Computed values

At the PBEsol + Boltzmann transport with a constant mean free path level, Nb5Ge3B (P63/mcm) (r2SCAN structure) (remark: the same calculation in r2SCAN missed its lab check; a component's sign depends on the scattering that is assumed) shows an ordinary weak-field Hall coefficient at 295 K (negative if electron-like) (field along a) of -1.35 ×10⁻¹⁰ m³/C, an ordinary weak-field Hall coefficient at 295 K (negative if electron-like) (field along c) of 1.81 ×10⁻¹⁰ m³/C and an ordinary weak-field Hall coefficient at 295 K (negative if electron-like) (averaged over directions) of -0.299 ×10⁻¹⁰ m³/C.
At the PBEsol + Boltzmann transport with a constant mean free path level, Nb2CS MAX phase (P63/mmc) (r2SCAN structure) (remark: the same calculation in r2SCAN missed its lab check; a component's sign depends on the scattering that is assumed; so anisotropic that a polycrystal's value can lie far from the mean) shows an ordinary weak-field Hall coefficient at 295 K (negative if electron-like) (field along a) of 0.530 ×10⁻¹⁰ m³/C, an ordinary weak-field Hall coefficient at 295 K (negative if electron-like) (field along c) of -0.100 ×10⁻¹⁰ m³/C and an ordinary weak-field Hall coefficient at 295 K (negative if electron-like) (averaged over directions) of 0.320 ×10⁻¹⁰ m³/C.
According to r²SCAN + Boltzmann transport with a constant relaxation time, trigonal MgAl2Si2 (P-3m1, No. 164) (r²SCAN geometry) (remark: this method missed its lab check on Hall coefficients for a constant mean free path) has an ordinary weak-field Hall coefficient at 295 K (negative if electron-like) (field along a) of -23.0 ×10⁻¹⁰ m³/C, an ordinary weak-field Hall coefficient at 295 K (negative if electron-like) (field along c) of -32.4 ×10⁻¹⁰ m³/C and an ordinary weak-field Hall coefficient at 295 K (negative if electron-like) (averaged over directions) of -26.1 ×10⁻¹⁰ m³/C.
According to LAK + Boltzmann transport with a constant mean free path, hexagonal TiPdGe (P-62m, No. 189) (r²SCAN geometry) (remark: the same calculation in r2SCAN missed its lab check; the mean Hall coefficient's sign depends on the scattering that is assumed) has an ordinary weak-field Hall coefficient at 295 K (negative if electron-like) (field along a) of -5.48 ×10⁻¹⁰ m³/C, an ordinary weak-field Hall coefficient at 295 K (negative if electron-like) (field along c) of -1.70 ×10⁻¹⁰ m³/C and an ordinary weak-field Hall coefficient at 295 K (negative if electron-like) (averaged over directions) of -4.22 ×10⁻¹⁰ m³/C.
According to PBEsol + Boltzmann transport with a constant relaxation time, cubic metallic lithium (Li) (Im-3m, No. 229) (r²SCAN geometry) (remark: the same calculation in r2SCAN missed its lab check on Hall coefficients for a constant mean free path) has an ordinary weak-field Hall coefficient at 295 K (negative if electron-like) of -1.26 ×10⁻¹⁰ m³/C.
At the r²SCAN+SOC + Boltzmann transport with a constant relaxation time level, trigonal YGaI (P-3m1, No. 164) (r²SCAN geometry) (remark: the same calculation in r2SCAN missed its lab check on Hall coefficients for a constant mean free path; without dispersion, so weakly bound layers or chains may lie too far apart; so anisotropic that a polycrystal's value can lie far from the mean) shows an ordinary weak-field Hall coefficient at 295 K (negative if electron-like) (field along a) of 46.6 ×10⁻¹⁰ m³/C, an ordinary weak-field Hall coefficient at 295 K (negative if electron-like) (field along c) of -53.4 ×10⁻¹⁰ m³/C and an ordinary weak-field Hall coefficient at 295 K (negative if electron-like) (averaged over directions) of 13.3 ×10⁻¹⁰ m³/C.
At the PBEsol + Boltzmann transport with a constant relaxation time level, CsRu2As2 (I4/mmm) (r2SCAN structure) (remark: the same calculation in r2SCAN missed its lab check on Hall coefficients for a constant mean free path; so anisotropic that a polycrystal's value can lie far from the mean) shows an ordinary weak-field Hall coefficient at 295 K (negative if electron-like) (field along a) of 0.762 ×10⁻¹⁰ m³/C, an ordinary weak-field Hall coefficient at 295 K (negative if electron-like) (field along c) of 2.36 ×10⁻¹⁰ m³/C and an ordinary weak-field Hall coefficient at 295 K (negative if electron-like) (averaged over directions) of 1.30 ×10⁻¹⁰ m³/C.
According to HSE06 + Boltzmann transport with a constant mean free path, orthorhombic CaNiIn4 (Cmcm, No. 63) (r²SCAN geometry, a < c < b setting) (remark: the same calculation in r2SCAN missed its lab check) has an ordinary weak-field Hall coefficient at 295 K (negative if electron-like) (field along a) of 1.18 ×10⁻¹⁰ m³/C, an ordinary weak-field Hall coefficient at 295 K (negative if electron-like) (field along b) of 1.22 ×10⁻¹⁰ m³/C, an ordinary weak-field Hall coefficient at 295 K (negative if electron-like) (field along c) of 3.92 ×10⁻¹⁰ m³/C and an ordinary weak-field Hall coefficient at 295 K (negative if electron-like) (averaged over directions) of 2.10 ×10⁻¹⁰ m³/C.